Computed values

## HfV2In in P4/mmm
DFT-PBEsol results
remark: not the ground state; doubtful
bulk elastic modulus: 141 GPa